Computed values

At the r2SCAN level, Co diffusion along the Σ11 symmetric tilt grain boundary of fcc Ir with boundary plane (113) and tilt axis [1-10] (remark: this method missed its lab check) shows a solute segregation energy from the preferred site in bulk iridium (negative for binding) of -0.12 eV.